- BiCrO₄F(001) (space group C2/m), top layer O, then CrO: r2SCAN isotropic surface stress f (tensile positive) 0.4 N/m
- OsBr4 (space group Pbca), (010) surface, ending in half a plane of Br over half a plane of Br and Os: r2SCAN+rVV10 isotropic surface stress f (tensile positive) 0.0 N/m